Calculated properties

Calculations on SrCO3 (101) on cubic C (100) with r²SCAN+rVV10 with HSE06 band edges yield a valence band offset ΔEv (positive if lower in C) of -2.49 eV and a conduction band offset ΔEc (positive if lower in C) of -1.40 eV. Calculations on Ruddlesden-Popper Ba2ZrO4 with r²SCAN yield a net magnetization of 0.00 Bohr magnetons per atom. Calculations on CaLaI5 (calcium lanthanum iodide) (No. 63) with r²SCAN+rVV10 yield a net magnetization of 0.00 Bohr magnetons per atom. Calculations on the TaAs (001)/ZnAs2 (100) interface with r²SCAN+rVV10 (remark: this method failed a lab check: work of separation) yield an ideal work of separation (W_sep) of 0.610 J m⁻². With a dielectric-dependent hybrid with spin–orbit coupling, we obtain for the β-Al0.25In0.25Ga1.5O3/β-Al0.5In0.5GaO3 heterojunction on β-In0.5Ga1.5O3(−201) (remark: this method failed a lab check: barrier for holes) a valence band offset ΔEv (positive if lower in β-Al0.5In0.5GaO3) of -0.215 eV. Calculations on 1L-PtTeSe/1L-PtSSe with r²SCAN+rVV10 with HSE06 band edges (remark: this method failed a lab check: barrier for holes) yield a valence band offset ΔEv (positive if lower in PtTeSe) of -0.434 eV. With HSE06 with spin–orbit coupling, we obtain for the InAsP (P fraction 0.5625)/InAlP (In fraction 0.875) heterojunction on GaP0.25Sb0.75(001) a conduction band offset ΔEc (positive if lower in InAs0.4375P0.5625) of 0.369 eV, a valence band offset ΔEv (positive if lower in In0.875Al0.125P) of 0.206 eV, a calculated band gap of InAs0.4375P0.5625 of 0.886 eV and a calculated band gap of In0.875Al0.125P of 1.46 eV. With r²SCAN+rVV10 with HSE06 band edges, we obtain for a Mg (0001) contact on SrAgP (10-12), coincidence cell 2 (remark: this method failed a lab check: a barrier's change between two metals on one substrate) a φBn of 0.742 eV and a φBp of 0.201 eV.